First-principles data

Within rev-vdW-DF2//r²SCAN+rVV10, (diisopropylamino)silane adsorbed on a full inhibitor layer of butanethiol (bound by BuSH → C4H9S* + ½ H2; 5.9 per nm²) on pristine Mo(110) (1.54 nm² surface unit cell) (remark: not checked against measurements) is found to have an adsorption energy for molecular (undissociated) adsorption, negative if favourable of -0.38 eV.
Within rev-vdW-DF2//r²SCAN+rVV10, H2O adsorbed on a full inhibitor layer of butanethiol (bound by BuSH → C4H9S* + ½ H2; 5.7 per nm²) on pristine Ru(0001) (1.57 nm² surface unit cell) (remark: r2SCAN+rVV10 missed its lab check on layers' densities and losses) is found to have an adsorption energy for molecular (undissociated) adsorption, negative if favourable of -0.02 eV.
Within r²SCAN+rVV10, isopropoxodimethylaluminium adsorbed on TiN(111) with a full monolayer of O at the next-layer N lattice sites and 1/3 ML H bonded to O (0.93 nm² surface unit cell) (remark: not checked against measurements) is found to have an adsorption energy for molecular (undissociated) adsorption, negative if favourable of -0.71 eV.
Within ωB97M-V//r²SCAN+rVV10, bis(ethylcyclopentadienyl)ruthenium adsorbed on a full inhibitor layer of trimethoxy(propyl)silane (bound by Si(nPr)(OMe)3 + H* → SiC5H13O2* + CH4O; 2.3 per nm²), less one molecule per cell, on hydroxylated monoclinic ZrO2(-111) facet bearing 4.5 bridging OH groups per square nanometer (1.33 nm² surface unit cell) (remark: not checked against measurements) is found to have an adsorption energy for molecular (undissociated) adsorption, negative if favourable of -1.39 eV.